* ZnInGaO4 (IGZO) [No. 160], Be_Ga center, ordered structure, +1 charge state: HSE 5th shortest Be–O interatomic distance 2.43 Å, spring constant along the line from beryllium to the 5th closest oxygen atom 0.5 eV/Å²
* bixbyite diindium trioxide [No. 206], Be_In center, C2-symmetry indium site, net defect charge +3, beryllium relaxes away from the substitutional position: GGA-PBEsol d(Be–O) for the nearest O atom among the neighbours of Be and of its original site 1.61 Å, Be–O stretching force constant for the nearest O among the neighbors of Be and of its initial site 7.7 eV/Å², distance r(Be–O) to the 2nd nearest of the O atoms adjacent to Be or to its site before relaxation 1.64 Å, spring constant for stretching between beryllium and the 2nd closest oxygen atom adjacent to it or to its initial position 6.1 eV/Å², distance r(Be–O) to the 3rd nearest of the O atoms adjacent to Be or to its site before relaxation 1.64 Å, Be–O stretching force constant for the 3rd nearest O among the neighbors of Be and of its initial site 5.4 eV/Å²